Calculated properties

crystal & space group & case & functional & remark & result \\
\hline
the aqueous cleavage of the Si-O bond of Si(OH)3-OGa(OH)2(H2O) (a cluster model of a silicate of Ga) by acid hydrolysis with H3O⁺ & - & 3 further explicit waters, etchant at 1 mol/L, associative path & PBE0-D3(BJ)/SMD//B3LYP-D4 & this method missed its lab check; includes the metal's uptake of water; the metal may hold too few waters; forms with a further bridge, which can be much lower, were left out & relative free energy at 25 °C of the adduct formed as the second intermediate, with the sum of the isolated reactants set to zero 34.1 kJ mol⁻¹ \\
the reaction N2H4* → 2 NH2* on Ru(0001) precovered with 2.9 tmm per nm² & - & 1.02 nm² cell, tmm: trimethylenemethane & r²SCAN+rVV10//rev-vdW-DF2 & the same calculation in rev-vdW-DF2 missed its lab check on clean surfaces' barriers; any barrier to entering the layer is left out & saddle-point energy with respect to the gaseous reactant -0.45 eV \\
α-cristobalite SiO2(101) with 4.9 silicon–hydrogen bonds per nm² & - & one impact of a neutral 25 eV Ar atom, 0° incidence (along the normal), aimed 0.1 Å from the top Si atom, passing an H 1.3 Å above the top at 0.68 Å and an Si at the top at 0.10 Å, slab temperature 0 K & r²SCAN molecular dynamics & not checked against measurements; one trajectory, not a mean & angle between the outgoing direction of the reflected Ar and the surface normal 22 °; scattering angle of reflected Ar relative to the incident direction 158 ° \\
fluorine substituting for oxygen in amorphous gallium zinc oxide with Ga:Zn = 5:1 & - & substitution at O sites coordinated to 2 Ga and 1 Zn, mean of 4 sites & DFT-HSE06 & a learned potential made the glass; not checked against measurements & transition level ε(1+/1-) measured down from the CBM -0.12 eV \\
bare, unpassivated NiSi(010) (space group No. 62, Pnma setting, b shortest) & - & C atom (bonded to H and 2 C, and to Ni of the surface) of intact adsorbed CpH, at a coverage of 0.89/nm² & r²SCAN ΔSCF on r²SCAN+rVV10 geometries & its lab check passed, but had no case like this; the thin slab distorts; the surface is metastable, as it has a lower form & C 1s BE (vs. EF, one-point calibration to experiment) 284.27 eV \\
bulk HfF4 crystal & C2/c & etch reaction HfF4(s) + 2 Htfac(g) → HfF2(tfac)2(g) + 2 HF(g) (tfac = trifluoroacetylacetonate) & rev-vdW-DF2//r²SCAN+rVV10 & only r2SCAN+rVV10 has a lab check's verdict & overall reaction energy per removed atom 1.67 eV \\
RuAl deposition on RuAl(110) (mixed Al/Ru termination) by two-step RuCl4–Al(CH3CH(CH2)CH3)3 thermal ALD cycles & - & doses: 10 Pa for 2 s then 100 Pa for 10 s, with 5 s purges & a mean-field microkinetic model on rev-vdW-DF2 (worse than guessing on published processes) & this model missed its lab check; growth from the precursor alone may be false; unlimited, CVD-like growth from an endless supply of gas, off the film's composition, with solid C favoured; the amount may depend on the film's assumed reach; the outcome rests on a by-product's vapour pressure, which is very unsure & net GPC (Al, 400 °C) 33 atoms/nm²; net GPC (Ru, 400 °C) 16 atoms/nm² \\
the transition state of the gas-phase ligand exchange TaH2Br3 + AlH3 → TaH3Br2 + AlH2Br & - & singlet path, step 1 of 2 & ωB97X-D3(BJ) & - & length of the Ta–Br bond that is cleaved in the reaction 2.50 Å; Mayer bond order of the reaction's scissile Ta–Br bond 0.96; length of the Al–H bond that is cleaved in the reaction 1.72 Å; Mayer bond order of the reaction's scissile Al–H bond 0.40; Ta–H separation for the bond created by the reaction 1.88 Å; Mayer bond order of the Ta–H bond formed in the reaction 0.50 \\
bimolecular gas-phase exchange IrCl3 + SiH(CH3)3 → IrHCl2 + SiCl(CH3)3 & - & - & CCSD(T)//ωB97X-D3(BJ) & not checked against measurements; a large T1 diagnostic; strong spin-orbit coupling is left out & ΔH_rxn at 298 K -135.6 kJ mol⁻¹ \\
unsupported 6-cation-layer (010) slab cleaved from ferroelectric o-ZrO2 (Pca21) & - & polar axis c, 2×1 cell, bare, doped with 2 N for O and 1 O vacancy per 54 Å² cell, dopants in the outermost cation layer & r²SCAN+rVV10 & not checked against measurements & mean count of cations coordinating N 4; average length of the bonds formed by nitrogen 2.145 Å; average Bader effective charge of N -1.66 e; nearest-neighbor N–N distance 2.72 Å; smallest separation between nitrogen and a vacant oxygen site 3.26 Å; bond-vector change averaged over bonds far from the dopants 0.13 Å \\
loss of one F atom from adsorbed Zn(C2H5)F to the Pt(111) surface, leaving Zn(C2H5)* and F* & - & - & rev-vdW-DF2 & - & breaking Zn-F bond distance at the TS 3.68 Å; imaginary frequency of the transition state (magnitude, rigid slab) 36 cm-1; net adsorbate charge at the transition state from Bader analysis -0.06 e; ΔZPE‡ (forward) 0.01 eV \\
amorphous HfOF2 & - & reaction HfH3* + F* + SiH4(g) → HfH4* + SiH3F(g) at a top Hf atom (originally bonded to 6 F), 1.39 nm² cell & RPBE//r²SCAN+rVV10 & not checked against measurements; one site of one small amorphous model & ΔE_rxn for the ligand-uptake step 0.58 eV \\